Computed values

| formula | space group | theory | remark | relative energy E_rel (reference: Pca21 structure) [meV atom⁻¹] |
|---|---|---|---|---|
| anatase HfO₂ | - | LDA | doubtful: it includes the strain energy of another functional's geometry | 51.56 |
| cubic ZrO₂ | - | rigid-ion Morse (force field) | - | 17.92 |
| ZrSe2 | P63/mmc | rVV10 | doubtful: it includes the strain energy of another functional's geometry | 27.06 |